Relaxed structures from a DFT study of an O vacancy holding one H in amorphous In-Ti oxide (In:Ti = 5:1)

They can include metastable forms and reference structures, such as a clean host or a free molecule. Learned potentials proposed many of the starting structures, and made any amorphous part.

A periodic cell (HIn50O94Ti10, charge +1), relaxed in r2SCAN:
155
Lattice="12.5954 0 0 0 12.5954 0 0 0 12.5954" pbc="T T T"
O 9.94 0.154 0.198
In 1.293 9.401 0.226
In 4.506 10.999 0.167
In 10.064 10.562 0.282
In 7.747 0.125 0.429
O 5.629 0.287 0.531
O 12.505 1.075 0.522
In 1.558 2.35 0.543
O 7.765 7.369 0.517
O 2.212 11.32 0.489
O 0.72 7.426 0.57
In 11.09 7.437 0.635
O 7.982 10.644 0.593
O 3.605 2.196 0.679
In 4.55 7.235 0.653
O 7.892 3.192 0.927
O 10.455 5.423 0.874
In 7.906 5.33 1.048
In 4.996 3.574 1.356
O 5.704 5.51 1.546
O 2.847 8.532 1.62
O 9.917 8.771 1.744
In 7.649 8.99 1.801
In 11.167 0.662 2.05
O 0.687 5.611 2.128
In 11.576 4.278 2.243
O 4.752 10.949 2.215
O 5.704 8.125 2.272
O 0.564 9.673 2.282
O 0.875 3.154 2.435
O 7.87 0.548 2.544
Ti 1.333 7.465 2.505
O 10.493 11.293 2.462
In 5.19 0.421 2.616
In 1.733 11.467 2.575
O 10.405 2.494 2.723
O 2.978 6.353 2.808
In 8.067 2.663 2.912
O 5.887 2.502 3.012
O 3.486 3.61 2.964
Ti 2.104 4.764 3.017
O 7.872 5.148 3.118
O 3.016 0.493 3.158
In 4.11 9.274 3.24
O 12.131 7.471 3.345
O 0.271 0.249 3.375
In 11.244 9.42 3.35
In 6.099 6.448 3.535
O 7.676 9.914 3.671
In 8.847 11.713 3.699
In 1.614 1.881 3.927
O 11.015 4.716 4.216
O 1.925 7.984 4.338
O 2.656 10.559 4.26
O 5.355 0.203 4.681
In 4.783 3.193 4.722
O 7.676 7.36 4.708
O 10.543 0.473 4.838
O 1.68 5.071 4.786
O 8.531 3.203 4.9
O 5.02 5.296 4.856
In 8.917 5.457 4.856
O 4.703 8.196 4.904
O 12.415 10.621 4.899
In 10.68 2.686 4.996
O 9.914 9.336 5.031
In 12.181 6.302 5.237
In 3.343 6.506 5.194
Ti 8.05 9.012 5.335
In 3.383 12.374 5.308
Ti 12.312 12.403 5.285
O 3.015 2.311 5.435
O 0.115 2.35 5.42
Ti 1.279 9.393 5.356
O 8.373 11.616 5.654
O 1.43 0.055 5.98
O 10.247 6.433 6.054
O 12.539 8.295 6.114
In 6.427 11.982 6.257
In 1.509 3.641 6.507
O 6.603 9.821 6.531
O 5.635 2.833 6.594
O 2.268 9.819 6.753
In 7.697 2.96 6.937
O 7.786 5.163 6.867
In 4.569 9.029 6.89
In 9.6 0.141 6.965
O 9.874 2.351 6.988
O 0.213 5.25 6.977
In 10.798 9.104 7.004
O 4.468 11.598 6.95
O 3.212 7.344 7.06
O 8.675 8.363 7.193
O 11.726 12.407 7.154
O 7.535 0.825 7.395
O 3.114 4.731 7.413
In 9.388 6.347 7.921
O 9.664 10.73 7.958
In 0.812 0.63 8.072
O 2.073 2.28 8.102
Ti 6.561 5.977 8.126
O 5.802 7.619 8.082
In 4.283 3.087 8.175
Ti 2.645 6.309 8.472
In 7.764 9.756 8.5
O 10.918 7.608 8.58
In 1.638 9.623 8.73
In 12.329 6.043 8.83
O 5.642 4.683 8.922
O 3.973 9.621 8.938
O 12.082 9.986 8.851
In 10.22 2.695 9.007
O 1.281 7.594 8.952
O 6.673 11.531 9.046
In 4.349 11.723 9.016
O 2.043 11.768 9.013
O 7.952 2.66 9.15
O 10.497 4.849 9.103
O 9.889 0.455 9.297
Ti 7.082 0.781 9.307
O 5.265 1.248 9.265
O 7.848 6.371 9.347
O 12.234 2.043 9.471
Ti 10.787 11.407 9.464
O 1.456 5.135 9.668
O 3.761 6.654 9.791
In 1.442 3.079 10.04
O 3.596 3.31 10.18
In 5.093 8.302 10.152
O 7.248 8.785 10.312
In 11.201 8.612 10.375
O 12.194 12.069 10.596
O 9.888 10.41 10.657
In 4.688 4.992 10.877
O 12.02 6.459 11.037
H 1.623 9.78 10.961
O 3.968 12.078 11.033
O 7.485 0.97 11.113
In 1.675 12.023 11.117
O 2.024 1.425 11.23
O 10.052 2.937 11.183
Ti 7.809 7.224 11.188
In 7.787 3.094 11.343
In 10.39 5.079 11.285
In 11.271 1.206 11.412
In 4.362 1.623 11.388
O 5.886 6.679 11.416
O 9.681 7.476 11.375
O 8.28 5.164 11.559
In 1.322 5.807 11.828
O 5.704 3.351 11.857
O 0.638 3.842 11.997
O 4.551 9.06 12.043
O 11.743 9.361 12.29
O 3.318 5.677 12.432

A periodic cell (HIn50O94Ti10, charge +1), relaxed in HSE06:
155
Lattice="12.5954 0 0 0 12.5954 0 0 0 12.5954" pbc="T T T"
O 9.963 0.134 0.191
In 1.255 9.396 0.236
In 4.478 10.993 0.155
In 10.083 10.56 0.286
In 7.756 0.092 0.433
O 7.768 7.368 0.499
O 2.161 11.321 0.463
O 5.658 0.21 0.591
O 12.488 1.155 0.553
In 1.597 2.352 0.582
In 4.562 7.24 0.635
O 0.69 7.417 0.586
In 11.078 7.417 0.624
O 8.016 10.624 0.613
O 3.651 2.153 0.695
O 10.494 5.399 0.868
O 7.802 3.212 0.958
In 7.892 5.339 1.047
In 5.082 3.537 1.342
O 5.712 5.511 1.524
O 2.824 8.505 1.595
O 9.929 8.747 1.744
In 7.672 8.968 1.798
In 11.146 0.659 2.053
O 0.717 5.583 2.129
O 4.562 10.957 2.202
In 11.605 4.273 2.264
O 5.7 8.127 2.266
O 0.545 9.692 2.27
O 8.009 0.557 2.511
O 0.932 3.142 2.494
Ti 1.333 7.432 2.499
O 10.499 11.28 2.471
In 5.069 0.421 2.608
In 1.72 11.47 2.556
O 10.425 2.5 2.73
O 2.945 6.37 2.818
In 8.074 2.632 2.916
O 3.575 3.728 2.887
O 5.885 2.451 3.047
Ti 2.122 4.746 3.044
O 7.874 5.194 3.114
O 2.967 0.499 3.201
In 4.061 9.245 3.214
In 11.247 9.396 3.342
O 0.244 0.232 3.379
O 12.144 7.456 3.35
In 6.102 6.448 3.508
O 7.686 9.884 3.673
In 8.843 11.671 3.683
In 1.562 1.838 4.028
O 11.008 4.716 4.216
O 2.596 10.523 4.239
O 1.908 7.994 4.334
O 5.31 0.068 4.644
In 4.772 3.263 4.702
O 7.653 7.353 4.734
O 1.687 5.123 4.79
O 5.015 5.352 4.85
O 10.585 0.48 4.857
O 8.53 3.206 4.892
In 8.904 5.437 4.859
O 4.676 8.252 4.906
O 12.397 10.608 4.914
In 10.675 2.689 5.005
O 9.901 9.32 5.025
In 12.162 6.304 5.237
In 3.334 6.552 5.185
Ti 8.057 8.979 5.34
In 3.37 12.21 5.299
Ti 12.292 12.375 5.275
O 2.978 2.505 5.397
Ti 1.248 9.373 5.362
O 0.09 2.421 5.471
O 8.38 11.704 5.63
O 1.451 0.133 5.902
O 10.225 6.403 6.054
O 12.508 8.294 6.113
In 6.432 11.982 6.236
In 1.51 3.709 6.51
O 6.642 9.83 6.537
O 5.625 2.85 6.573
O 2.202 9.86 6.747
In 7.684 2.94 6.947
O 7.786 5.14 6.889
In 4.617 9.004 6.903
In 9.613 0.145 6.984
O 9.847 2.343 6.995
O 0.214 5.297 6.984
In 10.781 9.097 7.004
O 4.488 11.583 6.965
O 3.204 7.374 7.055
O 11.769 12.408 7.144
O 8.684 8.364 7.199
O 7.508 0.812 7.417
O 3.114 4.769 7.447
In 9.402 6.332 7.926
O 9.686 10.732 7.949
In 0.844 0.661 8.023
O 2.068 2.315 8.093
Ti 6.576 5.958 8.139
O 5.818 7.583 8.065
In 4.276 3.115 8.153
Ti 2.652 6.337 8.473
In 7.793 9.778 8.503
O 10.919 7.604 8.581
In 1.627 9.633 8.725
In 12.339 6.053 8.845
O 5.65 4.677 8.92
O 4 9.617 8.924
O 12.081 9.985 8.884
In 10.227 2.68 9.013
O 1.293 7.609 8.959
In 4.364 11.711 9.024
O 2.038 11.781 9.008
O 10.51 4.838 9.106
O 6.686 11.53 9.082
O 7.954 2.635 9.162
O 9.925 0.442 9.265
Ti 7.066 0.777 9.321
O 5.268 1.24 9.273
O 7.867 6.351 9.348
O 12.245 2.05 9.487
Ti 10.815 11.404 9.478
O 1.464 5.152 9.672
O 3.786 6.665 9.762
In 1.448 3.091 10.048
In 5.109 8.302 10.146
O 3.6 3.315 10.158
O 7.266 8.761 10.285
In 11.176 8.606 10.374
O 9.898 10.416 10.646
O 12.185 12.074 10.631
In 4.682 4.999 10.864
O 12.015 6.439 11.039
H 1.623 9.768 10.972
O 3.969 12.091 11.032
O 7.484 0.965 11.13
In 1.669 12.038 11.102
O 2.029 1.435 11.249
O 10.051 2.929 11.184
Ti 7.808 7.212 11.171
In 10.381 5.072 11.28
In 11.293 1.221 11.431
In 4.328 1.641 11.36
In 7.782 3.082 11.35
O 5.904 6.674 11.39
O 9.674 7.451 11.363
O 8.285 5.144 11.573
O 5.692 3.347 11.831
In 1.321 5.816 11.834
O 0.727 3.842 12.015
O 4.6 9.065 12.037
O 11.72 9.337 12.28
O 3.325 5.74 12.379

A periodic cell (HIn50O94Ti10, net moment 1 μB), relaxed in r2SCAN:
155
Lattice="12.5954 0 0 0 12.5954 0 0 0 12.5954" pbc="T T T"
O 9.902 0.12 0.209
In 0.711 9.742 0.227
In 4.43 10.992 0.186
In 10.13 10.526 0.347
In 7.73 0.073 0.416
O 5.636 0.269 0.54
O 12.366 1.238 0.486
In 1.549 2.293 0.513
O 7.771 7.358 0.497
O 2.156 11.317 0.504
In 4.673 7.244 0.62
O 8.045 10.598 0.595
O 3.595 2.171 0.707
O 0.699 7.668 0.747
O 7.887 3.163 0.931
O 10.231 5.298 0.944
In 7.897 5.306 1.053
In 4.848 3.684 1.334
In 11.357 6.996 1.441
O 5.688 5.558 1.568
O 0.327 5.358 1.657
O 10.114 8.697 1.683
O 2.986 8.864 1.844
In 7.741 8.953 1.797
In 11.198 0.559 2.038
In 11.415 3.956 2.142
O 4.708 11.05 2.248
O 5.764 8.17 2.278
O 0.819 3.058 2.428
O 0.564 9.802 2.404
O 2.677 6.396 2.456
Ti 1.627 7.925 2.531
O 10.435 11.252 2.523
In 5.262 0.479 2.623
O 7.724 0.521 2.574
In 1.932 11.451 2.623
O 10.277 2.315 2.733
Ti 1.839 4.82 2.84
In 7.974 2.647 2.911
O 3.321 3.81 2.908
O 5.783 2.587 2.977
O 7.799 5.13 3.135
O 3.081 0.541 3.206
O 0.314 0.19 3.326
O 12.128 7.472 3.354
In 4.368 9.409 3.402
In 11.272 9.473 3.461
In 6.105 6.508 3.569
O 7.733 9.904 3.662
In 8.817 11.775 3.744
In 1.596 1.858 3.92
O 10.933 4.651 4.106
O 2.005 8.003 4.406
O 2.742 10.564 4.386
O 1.521 5.175 4.617
O 5.407 0.225 4.703
In 4.718 3.258 4.681
O 7.718 7.368 4.702
O 10.527 0.445 4.783
O 4.954 5.326 4.772
In 8.884 5.398 4.849
O 8.477 3.148 4.895
O 4.771 8.126 4.931
In 10.621 2.643 5.005
O 12.435 10.631 4.996
O 9.95 9.334 5.093
In 12.123 6.265 5.18
In 3.281 6.426 5.298
In 3.423 12.421 5.338
Ti 12.31 12.438 5.26
O 0.069 2.344 5.363
O 2.982 2.389 5.393
Ti 8.095 9.009 5.359
Ti 1.294 9.402 5.491
O 8.408 11.581 5.708
O 1.448 0.132 5.914
O 10.208 6.384 6.023
O 12.527 8.242 6.05
In 6.454 11.966 6.279
In 1.444 3.671 6.445
O 5.6 2.862 6.543
O 6.636 9.798 6.498
O 7.761 5.152 6.832
In 7.659 2.953 6.942
O 0.038 5.13 6.887
In 4.593 9.053 6.914
O 2.156 9.81 6.933
O 4.492 11.518 6.909
O 9.838 2.33 7.001
In 9.6 0.108 7.069
O 3.097 4.837 7.134
O 3.3 7.397 7.079
In 10.858 9.132 7.056
O 11.717 12.55 7.077
O 8.714 8.36 7.206
O 7.536 0.829 7.391
In 9.4 6.364 7.918
In 0.816 0.689 8.022
O 2.077 2.36 8.032
In 4.205 3.153 8.076
Ti 6.544 5.993 8.079
O 5.859 7.66 8.086
O 9.612 10.739 8.077
Ti 2.626 6.363 8.469
In 7.742 9.729 8.497
O 12.091 10.167 8.548
O 10.989 7.579 8.573
O 1.242 7.545 8.727
O 5.532 4.746 8.843
In 12.343 5.928 8.79
O 4.067 9.649 8.932
O 2.127 11.928 8.873
In 10.218 2.704 9.01
In 1.57 9.621 8.991
O 6.668 11.534 9
In 4.333 11.745 8.983
O 7.934 2.645 9.148
O 10.459 4.849 9.095
O 5.251 1.265 9.184
Ti 7.028 0.787 9.291
O 7.819 6.318 9.31
O 10.001 0.402 9.405
O 12.248 2.064 9.436
O 1.522 5.061 9.429
Ti 10.92 11.281 9.521
O 3.705 6.739 9.83
In 1.465 3.078 10.025
O 3.617 3.3 10.119
In 5.096 8.328 10.163
O 7.266 8.772 10.315
In 11.268 8.294 10.507
O 12.282 12.051 10.6
H 2.361 10.233 10.721
In 4.623 5.015 10.826
O 10.203 10.173 10.807
O 0.475 9.095 10.917
In 1.808 12.004 11.005
O 4.098 12.132 11.033
O 7.434 0.957 11.107
O 12.085 6.26 11.066
O 2.067 1.403 11.219
O 10.027 2.944 11.178
Ti 7.789 7.18 11.155
O 9.629 7.261 11.188
In 11.195 1.146 11.338
In 10.307 5.113 11.3
In 4.385 1.644 11.392
In 7.753 3.066 11.357
O 5.865 6.657 11.384
O 8.177 5.118 11.552
O 5.654 3.39 11.867
O 0.821 3.822 11.919
In 1.26 5.84 12.147
O 4.654 9.059 12.101
O 3.333 5.714 12.452

A periodic cell (HIn50O94Ti10, net moment 1 μB), relaxed in HSE06:
155
Lattice="12.5954 0 0 0 12.5954 0 0 0 12.5954" pbc="T T T"
In 4.393 10.968 0.107
O 9.938 0.098 0.229
In 0.573 9.74 0.282
In 7.763 0.018 0.423
In 10.155 10.522 0.369
O 2.036 11.267 0.373
O 12.314 1.401 0.537
In 1.586 2.316 0.547
O 7.759 7.357 0.477
O 5.688 0.059 0.604
In 4.664 7.269 0.619
O 8.093 10.561 0.619
O 3.655 2.098 0.719
O 0.626 7.665 0.789
O 7.692 3.214 0.994
O 10.213 5.277 0.969
In 7.879 5.334 1.09
In 4.97 3.619 1.335
In 11.331 6.947 1.515
O 5.66 5.579 1.572
O 0.293 5.306 1.674
O 10.118 8.663 1.727
O 3.047 8.715 1.81
In 7.811 8.921 1.811
In 11.213 0.556 2.068
In 11.42 3.92 2.157
O 4.237 11.079 2.162
O 5.803 8.23 2.265
O 2.57 6.349 2.398
O 0.631 9.79 2.425
O 7.814 0.497 2.543
O 0.865 3.031 2.485
Ti 1.638 7.912 2.537
O 10.473 11.224 2.529
In 5.157 0.432 2.587
In 2.02 11.444 2.571
O 10.258 2.319 2.705
O 3.383 3.869 2.817
In 7.978 2.576 2.913
Ti 1.842 4.764 2.852
O 5.768 2.487 3.043
O 7.784 5.224 3.165
O 0.359 0.145 3.284
O 3.078 0.571 3.305
O 12.106 7.464 3.395
In 4.357 9.424 3.366
In 11.301 9.463 3.479
In 6.106 6.564 3.575
O 7.793 9.871 3.687
In 8.839 11.74 3.732
In 1.56 1.819 4.024
O 10.913 4.638 4.119
O 2.005 7.987 4.389
O 2.724 10.495 4.405
O 5.417 12.286 4.503
O 1.534 5.184 4.61
O 10.625 0.45 4.652
In 4.686 3.334 4.652
O 4.939 5.373 4.747
O 7.712 7.38 4.778
O 8.479 3.114 4.875
In 8.882 5.355 4.867
O 4.806 8.117 4.859
In 10.618 2.621 5.008
O 12.464 10.599 5
O 9.972 9.349 5.121
In 12.095 6.281 5.195
Ti 12.306 12.389 5.21
In 3.252 6.421 5.284
In 3.425 12.281 5.324
O 0.048 2.425 5.407
O 2.939 2.578 5.374
Ti 8.137 8.987 5.385
Ti 1.313 9.378 5.545
O 8.451 11.735 5.697
O 1.459 0.203 5.824
O 10.18 6.372 6.036
O 12.528 8.254 6.088
In 6.473 12 6.245
In 1.444 3.758 6.441
O 5.586 2.851 6.502
O 6.68 9.85 6.521
O 7.808 5.051 6.846
In 7.651 2.887 6.939
O 0.069 5.221 6.894
In 4.803 8.812 6.866
O 9.831 2.303 7.009
O 3.159 7.514 6.993
O 2.05 9.956 6.983
O 4.547 12.052 7.005
O 11.728 12.578 7.003
O 3.132 4.914 7.133
In 10.86 9.158 7.086
In 9.606 0.124 7.154
O 8.731 8.408 7.245
O 7.509 0.82 7.452
In 0.824 0.754 7.928
In 9.409 6.403 7.934
O 5.881 7.373 7.911
O 2.053 2.428 8.007
In 4.182 3.148 8.042
Ti 6.604 5.795 8.114
O 9.617 10.773 8.105
Ti 2.61 6.395 8.418
In 7.763 9.808 8.537
O 10.991 7.606 8.603
O 12.04 10.221 8.569
O 4.548 9.705 8.74
In 12.34 5.95 8.816
O 1.229 7.554 8.765
O 5.569 4.594 8.897
O 2.083 12.043 8.902
In 10.208 2.732 9.028
In 1.438 9.617 8.985
In 4.295 11.759 8.991
O 10.478 4.865 9.105
O 7.97 2.645 9.175
O 6.778 11.588 9.157
O 5.273 1.291 9.311
O 7.86 6.242 9.326
O 10.028 0.401 9.43
Ti 7.032 0.797 9.365
O 12.237 2.08 9.44
O 1.534 5.079 9.36
Ti 10.895 11.291 9.594
O 3.774 6.755 9.688
In 1.437 3.112 10.022
O 3.566 3.326 10.084
In 5.121 8.324 10.147
O 7.273 8.699 10.245
H 2.515 10.095 10.38
In 11.235 8.279 10.552
O 12.232 12.044 10.704
In 4.573 5.035 10.806
O 10.159 10.163 10.822
O 0.392 9.171 10.961
In 1.747 12.034 10.978
O 4.01 12.14 11.024
O 12.083 6.252 11.082
Ti 7.777 7.138 11.142
O 7.473 0.998 11.184
O 2.029 1.435 11.245
O 10.023 2.967 11.2
O 9.61 7.236 11.196
In 4.294 1.694 11.32
In 10.296 5.119 11.317
In 11.193 1.185 11.38
In 7.713 3.088 11.374
O 5.862 6.651 11.353
O 8.171 5.108 11.596
O 5.599 3.406 11.843
O 0.942 3.863 11.939
O 4.677 9.061 12.055
In 1.237 5.878 12.224
O 3.308 5.865 12.345

A periodic cell (HIn50O94Ti10, charge -1), relaxed in r2SCAN:
155
Lattice="12.5954 0 0 0 12.5954 0 0 0 12.5954" pbc="T T T"
O 9.931 0.071 0.166
In 10.062 10.459 0.347
In 4.532 11.015 0.3
In 7.751 0.091 0.42
O 12.458 0.972 0.39
O 7.798 7.405 0.445
O 5.66 0.389 0.521
In 1.532 2.206 0.455
O 1.323 7.681 0.544
O 7.997 10.606 0.575
O 3.564 2.238 0.679
In 4.669 7.204 0.668
O 2.615 11.827 0.744
O 7.959 3.226 0.941
O 10.257 5.42 0.972
In 7.972 5.367 1.071
In 11.404 7.244 1.128
In 4.809 3.735 1.311
O 0.47 5.516 1.62
O 5.759 5.548 1.589
In 7.724 8.971 1.84
O 9.876 8.682 1.917
O 3.122 9.1 1.934
In 11.239 0.607 2.022
In 11.478 4.14 2.133
O 0.814 3.145 2.304
O 5.796 8.141 2.308
O 0.635 9.819 2.264
O 5.255 11.043 2.28
Ti 1.717 8.095 2.365
O 10.486 11.28 2.469
O 7.8 0.571 2.562
O 2.923 6.516 2.56
In 1.898 11.523 2.627
In 5.308 0.53 2.651
O 10.376 2.405 2.684
Ti 1.921 4.982 2.751
In 8.01 2.696 2.904
O 5.805 2.645 2.975
O 3.294 3.781 2.958
O 12.18 7.529 3.135
O 7.878 5.203 3.161
O 0.373 0.3 3.329
O 3.167 0.589 3.269
In 11.288 9.465 3.417
In 4.53 9.563 3.443
In 6.16 6.49 3.583
O 7.683 9.954 3.715
In 8.87 11.791 3.732
In 1.708 2.011 3.757
O 10.979 4.707 4.124
O 1.981 8.113 4.318
O 2.797 10.669 4.359
O 1.521 5.272 4.527
In 4.726 3.28 4.696
O 5.426 0.314 4.758
O 10.518 0.487 4.793
O 4.95 5.357 4.797
O 7.713 7.41 4.769
O 8.513 3.197 4.876
In 8.945 5.478 4.891
O 4.776 8.215 4.934
O 12.479 10.728 4.895
In 10.658 2.676 4.96
In 3.28 6.583 5.042
In 12.185 6.3 5.091
O 9.938 9.402 5.075
O 0.117 2.244 5.267
Ti 1.33 9.497 5.344
Ti 12.415 12.562 5.313
O 2.979 2.367 5.418
Ti 8.08 9.084 5.355
In 3.419 12.546 5.384
O 8.363 11.63 5.675
O 12.526 8.301 5.9
O 1.461 0.03 6.105
O 10.297 6.427 6.092
In 6.431 11.997 6.322
In 1.417 3.449 6.524
O 6.609 9.825 6.535
O 5.6 2.898 6.564
O 0.045 4.992 6.782
O 7.784 5.194 6.824
O 2.336 9.647 6.78
In 7.673 2.998 6.923
In 4.567 8.984 6.941
In 9.592 0.182 6.964
O 9.853 2.417 6.979
O 3.529 7.098 7.014
In 10.858 9.109 6.995
O 4.464 11.617 6.979
O 11.701 0.033 7.096
O 8.741 8.384 7.248
O 7.541 0.879 7.391
O 2.953 4.586 7.436
Ti 6.512 6.013 8.048
In 9.401 6.438 7.991
O 9.565 10.794 7.982
O 2.018 2.138 8.13
O 5.883 7.715 8.143
In 4.252 3.032 8.173
In 0.713 0.488 8.365
Ti 2.709 6.231 8.42
O 1.313 7.433 8.402
O 12.076 10.185 8.414
In 7.718 9.735 8.513
In 12.364 5.932 8.589
O 11.078 7.605 8.595
In 1.526 9.533 8.716
O 5.497 4.771 8.818
In 10.181 2.759 9.011
O 3.947 9.562 8.97
O 6.663 11.556 9.002
In 4.319 11.672 9.041
O 7.928 2.706 9.146
O 10.517 4.916 9.136
O 2.09 11.616 9.079
Ti 7.08 0.805 9.303
O 5.276 1.278 9.251
O 7.766 6.29 9.297
O 9.884 0.458 9.352
Ti 10.809 11.336 9.372
O 12.177 2.157 9.473
O 1.358 5.19 9.712
O 3.648 6.69 9.875
In 1.442 3.095 10.024
O 3.586 3.3 10.169
In 5.054 8.299 10.215
O 7.206 8.804 10.332
O 12.29 12.184 10.258
H 0.612 8.839 10.363
In 11.343 8.397 10.555
O 10.189 10.287 10.694
In 4.669 4.981 10.842
O 9.593 7.324 10.969
O 7.5 0.974 11.102
O 2.07 1.338 11.13
Ti 7.795 7.207 11.148
O 4.1 12.028 11.053
O 10.021 2.973 11.195
In 11.177 1.139 11.292
In 10.342 5.157 11.326
In 1.769 11.918 11.253
In 4.387 1.579 11.435
In 7.776 3.098 11.38
O 5.84 6.654 11.406
O 11.996 6.465 11.549
O 8.215 5.158 11.561
O 5.688 3.358 11.862
O 0.703 3.745 11.938
In 1.341 5.74 12.03
O 4.559 9.041 12.146
In 1.09 9.671 12.536
O 3.41 5.524 12.552
O 11.618 9.096 12.594

A periodic cell (HIn50O94Ti10, charge -1), relaxed in HSE06:
155
Lattice="12.5954 0 0 0 12.5954 0 0 0 12.5954" pbc="T T T"
O 11.572 9.09 0.016
O 9.938 0.054 0.169
In 4.514 10.993 0.278
In 7.744 0.063 0.413
O 12.431 1.028 0.398
O 7.768 7.414 0.422
In 10.054 10.464 0.356
O 5.66 0.371 0.52
In 1.536 2.212 0.456
In 4.742 7.208 0.621
O 1.223 7.693 0.575
O 8.002 10.592 0.576
O 3.566 2.263 0.664
O 2.623 11.814 0.761
O 7.947 3.271 0.974
O 10.272 5.434 0.98
In 7.98 5.395 1.089
In 11.408 7.248 1.154
In 4.847 3.716 1.329
O 0.45 5.487 1.613
O 5.755 5.548 1.586
In 7.734 8.965 1.843
O 9.867 8.675 1.94
O 3.119 9.056 1.903
In 11.226 0.603 2.014
In 11.469 4.145 2.157
O 5.229 11.021 2.244
O 0.821 3.136 2.32
O 5.807 8.14 2.299
O 0.631 9.827 2.271
Ti 1.712 8.101 2.364
O 7.837 0.554 2.539
O 10.477 11.282 2.484
In 5.263 0.504 2.626
O 2.848 6.513 2.572
In 1.883 11.534 2.633
O 10.389 2.402 2.684
Ti 1.894 4.958 2.75
In 8.006 2.653 2.897
O 3.307 3.825 2.921
O 5.797 2.614 2.99
O 7.883 5.295 3.174
O 12.163 7.529 3.159
O 0.347 0.296 3.333
O 3.141 0.607 3.272
In 11.277 9.463 3.425
In 4.505 9.558 3.415
In 6.161 6.52 3.597
O 7.696 9.936 3.726
In 8.858 11.775 3.739
In 1.666 1.998 3.789
O 10.975 4.697 4.146
O 1.966 8.144 4.305
O 2.804 10.672 4.341
O 1.497 5.256 4.51
O 5.428 0.196 4.69
In 4.709 3.309 4.686
O 10.508 0.484 4.815
O 8.514 3.189 4.847
O 4.932 5.371 4.761
O 7.692 7.437 4.829
In 8.947 5.465 4.898
O 4.761 8.198 4.891
O 12.484 10.723 4.913
In 10.652 2.661 4.956
In 3.247 6.575 4.965
In 12.187 6.306 5.114
O 9.934 9.399 5.083
O 0.106 2.271 5.289
Ti 12.416 12.555 5.321
O 2.965 2.412 5.392
Ti 8.077 9.089 5.375
Ti 1.332 9.502 5.353
In 3.428 12.548 5.367
O 8.345 11.632 5.678
O 12.543 8.308 5.928
O 1.462 0.05 6.032
O 10.291 6.415 6.092
In 6.419 12.015 6.323
O 5.609 2.893 6.538
In 1.429 3.459 6.547
O 6.571 9.835 6.575
O 0.136 5.07 6.815
O 7.811 5.14 6.825
O 2.343 9.685 6.771
In 9.601 0.185 6.949
In 7.682 2.961 6.909
O 3.371 7.085 6.935
In 4.605 8.824 6.921
O 9.849 2.413 6.979
In 10.858 9.121 6.988
O 11.722 0.058 7.096
O 4.476 11.938 7.053
O 8.751 8.432 7.26
O 7.553 0.868 7.41
O 2.994 4.549 7.476
In 9.414 6.467 7.983
O 5.85 7.505 8.043
O 9.564 10.841 7.99
O 1.976 2.121 8.134
Ti 6.564 5.884 8.082
In 4.295 3.01 8.189
In 0.699 0.483 8.407
Ti 2.682 6.21 8.403
O 12.045 10.216 8.378
O 1.319 7.467 8.527
In 7.741 9.804 8.518
In 12.363 5.958 8.632
O 11.072 7.622 8.598
In 1.45 9.55 8.661
O 5.582 4.645 8.88
O 4.115 9.556 8.876
In 10.183 2.773 9.016
O 10.529 4.928 9.133
O 2.083 11.565 9.093
In 4.341 11.646 9.051
O 6.691 11.588 9.06
O 7.96 2.697 9.153
Ti 7.101 0.828 9.332
O 5.334 1.321 9.315
O 7.818 6.26 9.299
O 9.913 0.463 9.387
Ti 10.802 11.353 9.383
O 12.165 2.169 9.511
O 1.376 5.177 9.679
O 3.717 6.645 9.767
In 1.452 3.09 10.025
O 3.586 3.274 10.173
In 5.079 8.267 10.177
O 7.206 8.755 10.251
O 12.293 12.184 10.251
H 0.536 8.902 10.38
In 11.325 8.398 10.568
O 10.196 10.3 10.688
In 4.657 4.961 10.841
O 9.585 7.338 10.992
O 4.093 12.029 11.045
O 7.535 0.995 11.13
O 2.057 1.32 11.142
Ti 7.806 7.188 11.128
O 10.02 2.991 11.204
In 11.171 1.146 11.292
In 10.341 5.159 11.327
In 1.779 11.902 11.26
In 4.382 1.582 11.44
In 7.778 3.111 11.402
O 5.854 6.636 11.363
O 11.998 6.447 11.5
O 8.227 5.165 11.581
O 5.689 3.364 11.881
O 0.773 3.76 11.932
In 1.329 5.757 12.047
O 4.593 9.033 12.101
O 3.403 5.628 12.488
In 1.027 9.682 12.556
